DFT results

r²SCAN+rVV10 run on Au2SnTe in P21/m finished: nearest neighbours (Au–Au) = 2.77 Å, nearest neighbours (Au–Sn) = 2.77 Å, nearest neighbours (Au–Te) = 2.77 Å
r²SCAN run on Zr6RhAu5 in C2/m finished: nearest neighbours (Zr–Rh) = 2.82 Å, nearest neighbours (Zr–Au) = 2.87 Å
r²SCAN+rVV10 run on K2SCl6 in Fm-3m finished: nearest neighbours (S–Cl) = 2.32 Å, nearest neighbours (K–Cl) = 3.40 Å
r²SCAN+rVV10 run on Ag3AlTe4 in #121 finished: nearest neighbours (Al–Te) = 2.62 Å, nearest neighbours (Ag–Te) = 2.73 Å
r²SCAN+rVV10 run on K2MgHfTe4 in #10 finished: nearest neighbours (Hf–Te) = 2.90 Å, nearest neighbours (Mg–Te) = 2.95 Å, nearest neighbours (K–Te) = 3.41 Å
r²SCAN run on SrAu2InGa in I-4m2 finished: nearest neighbours (Au–Ga) = 2.73 Å, nearest neighbours (Au–In) = 2.73 Å, nearest neighbours (Sr–Au) = 3.42 Å
r²SCAN+rVV10 run on C18H10F4I2OS in #2 finished: nearest neighbours (C–H) = 1.08 Å, nearest neighbours (C–F) = 1.33 Å, nearest neighbours (C–C) = 1.38 Å, nearest neighbours (O–S) = 1.51 Å, nearest neighbours (C–I) = 2.08 Å
r²SCAN run on RhAl2 in #139 finished: nearest neighbours (Rh–Al) = 2.61 Å
r²SCAN run on La5Al2Sn in #140 finished: nearest neighbours (Al–Al) = 2.80 Å, nearest neighbours (La–Al) = 3.26 Å, nearest neighbours (La–Sn) = 3.47 Å
r²SCAN run on Ca2Pd4SnSb3 in #115 finished: nearest neighbours (Pd–Sb) = 2.59 Å, nearest neighbours (Pd–Sn) = 2.70 Å, nearest neighbours (Ca–Sb) = 3.38 Å
r²SCAN+U run on Ba2MgFe2B2P4O18 in #1 finished: nearest neighbours (B–O) = 1.29 Å, nearest neighbours (P–O) = 1.51 Å, nearest neighbours (Fe–O) = 1.91 Å, nearest neighbours (Mg–O) = 1.93 Å, nearest neighbours (Ba–O) = 2.64 Å
r²SCAN run on Rh3Ir2Pt4 in #12 finished: nearest neighbours (Ir–Pt) = 2.69 Å, nearest neighbours (Rh–Ir) = 2.69 Å, nearest neighbours (Rh–Rh) = 2.70 Å